Calculated properties

| Formula | Symmetry | Case | Theory | Remark | Result |
|---|---|---|---|---|---|
| amorphous 5:1:3 indium-gallium-zinc oxide | - | O atom (neighbours In at 2.13 Å (which has 5 O), In at 2.14 Å (5 O), In at 2.21 Å (6 O), In at 2.24 Å (6 O); 3.0 Å from the defect) at interstitial H (charge -1; as H on metal; nearest metals In at 2.0 Å, In at 2.0 Å, Zn at 2.4 Å, Zn at 2.8 Å and In at 3.6 Å) | r²SCAN ΔSCF | not checked against measurements; a learned potential made the glass; usually not the lowest form at this charge; without the cell's charged background, about 0.2 eV higher per unit of positive charge | O 1s XPS binding energy shift vs. the mean over O atoms in the defect-free film -0.01 eV |
| amorphous InGaZnO4 with an amorphous Al2O3 overlayer | - | O atom (bonded to 1 Si at 1.63 Å, 1 Al at 2.03 Å and 1 Ga at 2.03 Å; bonded to the added Si; 0.9 Å into the amorphous InGaZnO4 from the interface) at Si on Ga's site with added H (charge +2; 2.2 Å into the amorphous InGaZnO4 from the interface) in a stack | PBEsol ΔSCF on HSE06 geometries | atoms' shifts narrowly missed their lab check; one small model of the interface; includes a wider rearrangement of the stack | EB − ⟨EB⟩ for O 1s (average taken inside the amorphous InGaZnO4 without the defect) 1.27 eV; ΔE_init(O 1s) relative to the mean binding energy inside defect-free a-InGaZnO4 0.29 eV; O 1s CLS, screening part (ref. mean line inside defect-free a-InGaZnO4) 0.98 eV |
| adsorbate-free W(110) | - | O atom (in Cl2MoO; bonded to Mo, and to W of the surface) of the adsorbed product of the step MoO2Cl2 → MoOCl2* + O*, θ = 0.88 nm⁻² | RPBE ΔSCF on r²SCAN+rVV10 geometries | not checked against measurements; the product may have lower forms | O 1s binding energy shift relative to O bonded to Mo in gas-phase MoO2Cl2 (work function of the adsorbate-free surface added) -3.51 eV |
| amorphous InGaZnO4 | - | O atom (neighbours Zn at 1.89 Å (which has 4 O), Zn at 1.90 Å (4 O), In at 2.08 Å (5 O); 3.85 Å from the defect) at an O vacancy holding one H (charge -1; as H on metal; the missing O was bonded to 3 In and 1 Ga; nearest metals Ga at 2.0 Å, Ga at 2.2 Å, In at 2.3 Å, In at 2.3 Å and In at 2.9 Å) | r²SCAN ΔSCF | not checked against measurements; a learned potential made the glass; metals trap two of the electrons, and in HSE06 such forms are almost never as stable as charge +1; includes a lasting rearrangement of the glass; without the cell's charged background, about 0.2 eV higher per unit of positive charge | O 1s XPS binding energy shift vs. the mean over O atoms in the defect-free film -0.37 eV |
| (101) surface of α-cristobalite SiO2 with a single-silanol density of 4.9 nm⁻² | - | O atom (in C3H11HfO3Si; bonded to H and Hf; accepting an H bond from O; one of 2 alike) of the adsorbed product of the step Hf-O-H* + SiMe3(NMe2) → Hf-O-SiMe3* + HNMe2 (earlier: HfCl4 binds at O-H and loses Cl as HCl, then H2O replaces the grafted group's Cl with OH, releasing HCl (three times)), θ = 0.61 nm⁻² | HSE06 ΔSCF on r²SCAN+rVV10 geometries | not checked against measurements; the product may have lower forms | O 1s chemical shift referenced to the oxygen atom bonded to 2 H in the free H2O molecule -2.27 eV |
| SiO2/strained-Si0.75Ge0.25(001) (in-plane lattice constant of Si) | - | O atom (bonded to 2 Si at 1.63 to 1.64 Å with an angle of 134°; 4.0 Å from the defect's centre; 2.5 Å into the amorphous SiO2 from the interface) at an O vacancy (charge 0; 5.6 Å into the amorphous SiO2 from the interface) in a stack | PBEsol ΔSCF on HSE06 geometries | atoms' shifts narrowly missed their lab check; one small model of the interface; the alloy is an ordered stand-in | EB − ⟨EB⟩ for O 1s (average taken inside the amorphous SiO2 without the defect) -0.10 eV; ΔE_init(O 1s) relative to the mean binding energy inside defect-free a-SiO2 0.27 eV; O 1s CLS, screening part (ref. mean line inside defect-free a-SiO2) -0.37 eV |
| amorphous Al2O3 on amorphous In3GaZn2O8 | - | O atom (bonded to 1 Zn at 1.93 Å and 2 In at 2.02 to 2.10 Å; 6.3 Å into the amorphous In3GaZn2O8 from the interface) in a stack | HSE06 ΔSCF | atoms' shifts narrowly missed their lab check; one small model of the interface | O 1s BE shift (reference: mean peak position inside the amorphous In3GaZn2O8 film) -0.43 eV |
| amorphous oxide of In and Ga in the atomic ratio 3:1 | - | O atom (of a hydroxyl; neighbours Ga at 2.12 Å (which has 5 O), In at 2.23 Å (5 O), In at 2.25 Å (5 O); H at 0.989 Å; 0.99 Å from the defect) at interstitial H (charge +1; as a hydroxyl; nearest metals In at 2.4 Å, Ga at 2.6 Å, In at 2.7 Å, In at 2.9 Å and Ga at 3.2 Å) | r²SCAN ΔSCF | a learned potential made the glass; without the cell's charged background, about 0.2 eV higher per unit of positive charge | O 1s XPS binding energy shift vs. the mean over O atoms in the defect-free film 2.20 eV |
| amorphous 3:1:1 indium-gallium-zinc oxide | - | O atom (neighbours In at 2.06 Å (which has 6 O), In at 2.15 Å (5 O), In at 2.19 Å (5 O)), quenched structure 2, no defects | HSE06 ΔSCF on r²SCAN geometries | not checked against measurements; a learned potential made the glass | O 1s XPS binding energy shift vs. the mean over O atoms in the defect-free film -0.56 eV |
| amorphous In-Ga-Zn oxide (In:Ga:Zn = 2:1:1) | - | O atom (neighbours Ga at 1.86 Å (which has 4 O), Ga at 1.90 Å (4 O), In at 2.26 Å (6 O); 2.5 Å from the defect) at interstitial H (charge -1; as H on metal; nearest metals Ga at 1.7 Å, Ga at 1.7 Å, Ga at 2.8 Å, Ga at 3.1 Å and Zn at 3.3 Å) | HSE06 ΔSCF on r²SCAN geometries | not checked against measurements; a learned potential made the glass; usually not the lowest form at this charge; without the cell's charged background, about 0.2 eV higher per unit of positive charge | O 1s XPS binding energy shift vs. the mean over O atoms in the defect-free film -0.03 eV |
| amorphous oxide of In and Ga in the atomic ratio 1:1 | - | O atom (neighbours Ga at 1.82 Å (which has 4 O), In at 2.10 Å (3 O), In at 2.13 Å (5 O); 2.24 Å from the defect) at an O vacancy holding one H (charge -1; as H on metal; the missing O was bonded to 2 In and 1 Ga; nearest metals Ga at 1.7 Å, In at 2.3 Å, In at 2.4 Å, Ga at 3.1 Å and In at 3.2 Å) | LAK ΔSCF on r²SCAN geometries | not checked against measurements; a learned potential made the glass; metals trap two of the electrons, and in HSE06 such forms are almost never as stable as charge +1; without the cell's charged background, about 0.2 eV higher per unit of positive charge | O 1s XPS binding energy shift vs. the mean over O atoms in the defect-free film -0.64 eV |
| Ga2O3 with an amorphous structure | - | O atom (of a hydroxyl; neighbours Ga at 1.87 Å (which has 4 O), Ga at 1.95 Å (5 O); H at 1.002 Å; 1.0 Å from the defect) at interstitial H (charge +1; as a hydroxyl; nearest metals Ga at 2.4 Å, Ga at 2.4 Å, Ga at 2.7 Å, Ga at 2.7 Å and Ga at 2.7 Å) | r²SCAN ΔSCF | a learned potential made the glass; without the cell's charged background, about 0.2 eV higher per unit of positive charge | O 1s XPS binding energy shift vs. the mean over O atoms in the defect-free film 1.01 eV |
| H-capped Si(111) with H bonded 1:1 to the top-layer Si atoms | - | O atom (in C5H9O2; bonded to H and C; donating an H bond to O) of reacted acetylacetone (enol) (turned into C5H9O2 (with H from the slab, on Si)), θ = 0.87 nm⁻² | r²SCAN ΔSCF on r²SCAN+rVV10 geometries | not checked against measurements; other products may be lower | core-level O 1s binding-energy shift (relative to O bonded to H and C in gaseous Hacac) -1.31 eV; initial-state part of the O 1s shift (relative to O bonded to H and C in gaseous Hacac) -0.22 eV; final-state (screening) part of the O 1s shift (relative to O bonded to H and C in gaseous Hacac) -1.09 eV |
| 4H-SiC | - | pair made of a N dopant on a C site and an O dopant on a C site, 4H polytype, charge +1, on the C site with 4 Si at 1.89 Å, atom: O with 3 Si at 1.79 to 1.83 Å, part of the defect | HSE06 ΔSCF on r²SCAN geometries | such values missed their lab check | ΔEB(O 1s) relative to O_C (q = +2) -1.13 eV |
| bare Rh(111) | - | O atom (bonded to 3 Rh of the surface) of reacted O3 (split into O (on Rh) and O2 (on Rh)), coverage 1.01 per nm² | PBEsol ΔSCF on r²SCAN+rVV10 geometries | not checked against measurements; other products may be lower | O 1s BE shift vs. O bound to O in O3(g), with the adsorbate-free surface's work function added -6.31 eV |
| amorphous 4:2:3 indium-gallium-zinc oxide | - | O atom (neighbours Ga at 1.85 Å (which has 4 O), Zn at 1.91 Å (4 O), In at 2.14 Å (5 O)), quenched structure 3, no defects | LAK ΔSCF on r²SCAN geometries | not checked against measurements; a learned potential made the glass | O 1s XPS binding energy shift vs. the mean over O atoms in the defect-free film -0.28 eV |
| amorphous oxide of In and Zn in the atomic ratio 1:3 | - | O atom (neighbours Zn at 1.91 Å (which has 4 O), Zn at 1.93 Å (4 O), Zn at 2.00 Å (4 O), In at 2.11 Å (6 O)), quenched structure 3, no defects | HSE06 ΔSCF on r²SCAN geometries | not checked against measurements; a learned potential made the glass | O 1s XPS binding energy shift vs. the mean over O atoms in the defect-free film 0.05 eV |
| monoclinic HfO2(010) between Mo(110) electrodes | - | O atom (bonded to 2 Hf at 2.02 to 2.07 Å and 1 Mo at 2.02 Å; 2.1 Å into the monoclinic HfO2(010) from the electrode's outer plane) in a stack | LAK ΔSCF on r²SCAN geometries | atoms' shifts narrowly missed their lab check; one small model of the interface; the shift's zero is unsure by a few tenths of an eV | O 1s binding energy shift relative to the average in monoclinic HfO2(010) at 3 to 5.5 Å from the metal -0.99 eV |
| m-HfO2 | - | Ag dopant on a Hf site, charge -1, atom: O with 1 Ag at 1.96 Å and 2 Hf at 2.03 to 2.16 Å, 2.0 Å from the defect | HSE06 ΔSCF on r²SCAN geometries | such values missed their lab check | O 1s BE shift referenced to the same crystallographic site in the pristine host -0.21 eV; O 1s binding energy minus its site-averaged value in the defect-free lattice -0.47 eV |
| a-HfO2 between two TiN(001) contacts (5.2 extra O/nm²) | - | O atom (bonded to 3 Hf at 2.03 to 2.16 Å; 2.2 Å from the defect's centre; 4.1 Å into the amorphous HfO2 from the electrode's outer plane) at an O vacancy (4.2 Å into the amorphous HfO2 from the electrode's outer plane) in a stack | r²SCAN ΔSCF | atoms' shifts narrowly missed their lab check; one small model of the interface; the stack has a lower, rebuilt form; includes a wider rearrangement of the stack; the shift's zero is unsure by a few tenths of an eV | EB(O 1s) − ⟨EB⟩(O 1s in defect-free amorphous HfO2, 3–5.5 Å from the metal) 0.52 eV |
| amorphous 1:3:6 indium-gallium-zinc oxide | - | O atom (neighbours Zn at 1.92 Å (which has 4 O), Zn at 2.00 Å (5 O), In at 2.02 Å (4 O); 2.41 Å from the defect) at an O vacancy holding one H (charge -1; as H on metal; the missing O was bonded to 1 Ga and 2 Zn; nearest metals Ga at 1.5 Å, Zn at 1.7 Å, Zn at 1.8 Å, Zn at 2.7 Å and Ga at 3.3 Å) | LAK ΔSCF on r²SCAN geometries | not checked against measurements; a learned potential made the glass; metals trap two of the electrons, and in HSE06 such forms are almost never as stable as charge +1; without the cell's charged background, about 0.2 eV higher per unit of positive charge | O 1s XPS binding energy shift vs. the mean over O atoms in the defect-free film -0.71 eV |
| SiO2 on (001)-oriented Si | - | O atom (bonded to 2 Si at 1.62 to 1.63 Å with an angle of 131°; 3.3 Å from the defect's centre; 3.0 Å into the amorphous SiO2 from the interface) at a Si dangling bond (backed by three Si, a model of the Pb1 centre) with added SH (charge 0; 0.4 Å into the amorphous SiO2 from the interface) in a stack | r²SCAN ΔSCF on HSE06 geometries | atoms' shifts narrowly missed their lab check; one small model of the interface | O 1s binding energy shift with respect to the same atom without the defect 0.00 eV |
| wurtzite AlN | P63mc | Ga on Al's site next to O on N's site, charge +1, atom: O with 3 Al at 1.92 to 1.94 Å and 1 Ga at 2.09 Å, part of the defect | HSE06 ΔSCF on r²SCAN geometries | such values missed their lab check | ΔEB(O 1s) relative to O_N (q = +1) -0.25 eV |
| Ru(0001)/a-Al2O3/Ru(0001) | - | O atom (bonded to 3 Al at 1.74 to 1.85 Å; 3.5 Å into the amorphous Al2O3 from the electrode's outer plane) in a stack | PBEsol ΔSCF on r²SCAN geometries | atoms' shifts narrowly missed their lab check; one small model of the interface; the stack has a lower, rebuilt form; the shift's zero is unsure by a few tenths of an eV | O 1s core-level shift with respect to the mean binding energy in a-Al2O3 3–5.5 Å from the metal -0.05 eV; O 1s core-level shift in the initial-state approximation with respect to the mean line in the amorphous Al2O3 between 3 and 5.5 Å from the metal 0.00 eV; final-state screening component of the O 1s XPS shift relative to the mean line 3–5.5 Å into the amorphous Al2O3 from the metal -0.05 eV |